Computed values

Q: What does vdW-DF-cx give for PtCoO2 (R-3m) (+2.4% biaxial strain in the (0001) plane) (remark: doubtful: the average over energy may be far from the value at the Fermi level itself, and can even change the other way)?
A: The electronic DOS in a window of about ±0.2 eV centered on the Fermi energy is 0.162 states/eV per atom.

Task: estimate the AM05 result for intermetallic TiW2 (I4/mmm).
Answer: electronic DOS in a window of about ±0.2 eV centered on the Fermi energy 0.944 states/eV per atom, mean Fermi speed 4.424 10⁵ m/s and ΔE (vs. P-3m1 phase) 18.47 meV per atom

Q: What does DFT (PBEsol) give for the hafnium niobium tungsten carbide HfNbW2C4 (Cmmm) (keeping the HfNbTi2C4 lattice)?
A: The electronic DOS in a window of about ±0.2 eV centered on the Fermi energy is 0.341 states/eV per atom.

Task: estimate the DFT (PBEsol) result for CsCl-type PdAl (remark: doubtful: the cell isn't fully relaxed).
Answer: electronic DOS in a window of about ±0.2 eV centered on the Fermi energy 0.474 states/eV per atom and mean Fermi speed 5.849 10⁵ m/s

Task: estimate the hybrid DFT (HSE06) result for intermetallic Li2Al (Cmcm) (keeping the Li2Ga lattice).
Answer: electronic DOS in a window of about ±0.2 eV centered on the Fermi energy 0.213 states/eV per atom

Task: estimate the DFT (r2SCAN) result for intermetallic RhCu (P4/nmm).
Answer: electronic DOS in a window of about ±0.2 eV centered on the Fermi energy 0.944 states/eV per atom, mean Fermi speed 3.051 10⁵ m/s, Drude ħω_p (rms average over x, y and z) 4.939 eV, intraband plasma energy for polarisation parallel to the basal plane 5.104 eV, c-axis unscreened plasma energy 4.590 eV and orientationally averaged ρλ figure of merit 8.735 10⁻¹⁶ Ω m²

Task: estimate the DFT (LDA) result for intermetallic Sc2HfPd (P4/mmm) (keeping the Sc2HfCu lattice).
Answer: electronic DOS in a window of about ±0.2 eV centered on the Fermi energy 1.259 states/eV per atom and mean Fermi speed 2.576 10⁵ m/s

Q: What does DFT (PBEsol) give for intermetallic LaTi3 (Cmmm) (keeping the LaSc3 lattice)?
A: The electronic DOS in a window of about ±0.2 eV centered on the Fermi energy is 2.242 states/eV per atom, the mean Fermi speed is 2.012 10⁵ m/s, the degree of spin polarisation around EF is -0.44 %, the largest local spin magnetic moment μ_spin is 0.476 Bohr magnetons, the Drude ħω_p (rms average over x, y and z) is 3.502 eV and the orientationally averaged ρλ figure of merit is 9.922 10⁻¹⁶ Ω m².

Q: What does MS-B86bl give for intermetallic Pd3FeZn2 (P4/mmm) (keeping the Pd3FeCu2 lattice)?
A: The electronic DOS in a window of about ±0.2 eV centered on the Fermi energy is 0.537 states/eV per atom, the degree of spin polarisation around EF is -42.91 % and the largest local spin magnetic moment μ_spin is 3.186 Bohr magnetons.

Q: What does WC give for BaOs2O6 (P-31m)?
A: The electronic DOS in a window of about ±0.2 eV centered on the Fermi energy is 0.530 states/eV per atom.

Task: estimate the LAK result for Si3C2Ge (Imm2).
Answer: electronic DOS in a window of about ±0.2 eV centered on the Fermi energy 0.122 states/eV per atom

Task: estimate the TPSS result for intermetallic RhCu2Mg3 (P4/mmm).
Answer: electronic DOS in a window of about ±0.2 eV centered on the Fermi energy 0.332 states/eV per atom

Q: What does DFT (PBEsol) give for the tantalum ruthenium silicide TaRu5Si4 (P4/mmm) (at 8 gigapascals)?
A: The electronic DOS in a window of about ±0.2 eV centered on the Fermi energy is 0.348 states/eV per atom.

Task: estimate the DFT (r2SCAN) result for the palladium indium germanide Pd3In2Ge (P6/mmm).
Answer: electronic DOS in a window of about ±0.2 eV centered on the Fermi energy 0.516 states/eV per atom

Task: estimate the OFR2 result for intermetallic Ba2CuAl7 (P-4m2) (remark: doubtful).
Answer: electronic DOS in a window of about ±0.2 eV centered on the Fermi energy 0.369 states/eV per atom

Q: What does rVV10 give for Hf2Zr3Zn (P4/mmm)?
A: The electronic DOS in a window of about ±0.2 eV centered on the Fermi energy is 1.319 states/eV per atom.

Q: What does DFT (r2SCAN) give for the silver tin antimonide AgSn2Sb (R-3m)?
A: The electronic DOS in a window of about ±0.2 eV centered on the Fermi energy is 0.394 states/eV per atom, the mean Fermi speed is 10.04 10⁵ m/s, the Drude ħω_p (rms average over x, y and z) is 7.162 eV, the intraband plasma energy for polarisation parallel to the basal plane is 6.963 eV, the c-axis unscreened plasma energy is 7.543 eV and the orientationally averaged ρλ figure of merit is 11.79 10⁻¹⁶ Ω m².

Q: What does MS-B86bl give for intermetallic Sc3Pt2 (P-3m1)?
A: The electronic DOS in a window of about ±0.2 eV centered on the Fermi energy is 0.516 states/eV per atom.

Q: What does hybrid DFT (HSE06) give for T′-La2CuO4 (I4/mmm) (-2% biaxial strain in the (001) plane)?
A: The electronic DOS in a window of about ±0.2 eV centered on the Fermi energy is 0.080 states/eV per atom.

Q: What does AM05 give for the silver strontium phosphide Ag4SrP2 (R-3m)?
A: The electronic DOS in a window of about ±0.2 eV centered on the Fermi energy is 0.114 states/eV per atom.

Task: estimate the DFT (r2SCAN) result for the magnesium cadmium cobalt oxide MgCd2CoO4 (R3m) (remark: not the ground state).
Answer: electronic DOS in a window of about ±0.2 eV centered on the Fermi energy 0.170 states/eV per atom, degree of spin polarisation around EF -91.42 % and largest local spin magnetic moment μ_spin 2.525 Bohr magnetons

Q: What does hybrid DFT (HSE06) give for the hafnium germanide HfGe (Cmcm)?
A: The electronic DOS in a window of about ±0.2 eV centered on the Fermi energy is 0.285 states/eV per atom.

Q: What does DFT (PBEsol) give for the lutetium zirconium nitride Lu2ZrN3 (P-3m1) (keeping the Y2ZrN3 lattice)?
A: The electronic DOS in a window of about ±0.2 eV centered on the Fermi energy is 0.182 states/eV per atom, the Drude ħω_p (rms average over x, y and z) is 4.613 eV, the intraband plasma energy for polarisation parallel to the basal plane is 5.138 eV, the c-axis unscreened plasma energy is 3.324 eV, the orientationally averaged ρλ figure of merit is 18.52 10⁻¹⁶ Ω m² and the product of resistivity and electron mean free path in the ab plane is 15.09 10⁻¹⁶ Ω m².

Task: estimate the DFT (r2SCAN) result for intermetallic Pd2CuSn4 (R-3m) (+1.6% equibiaxial strain in (10-10), other strain components zero).
Answer: electronic DOS in a window of about ±0.2 eV centered on the Fermi energy 0.368 states/eV per atom, total energy per atom referenced to zero strain 6.525 meV per atom and half-trace of the in-plane stress tensor (compression negative) 3.011 GPa